First-principles data

Calculations on the Pt_Si–O_i center in silicon (charge -1, spin 1/2, about Cs symmetry, nucleus: Si with 4 Si at 2.35 to 2.37 Å, 3.81 Å from the atom with the most spin, mean of 2 alike) with r²SCAN on HSE06 geometries (remark: sensitive to the k-mesh) yield a Voronoi atomic spin population ρ of 0.038 electrons.